Calculated properties

## Rb2KAs7 (R3)
HSEsol results
magnetic moment: 0.0 μB/atom

## Sr2HfTiO6 (Fm-3m)
r2SCANh results
magnetic moment: 0.0 μB/atom

## Pb2OIF (Cmme)
r2SCAN+rVV10 results
magnetic moment: 0.0 μB/atom

## Ti2Ga3 (P4/m)
r2SCAN results
magnetic moment: 0.0 μB/atom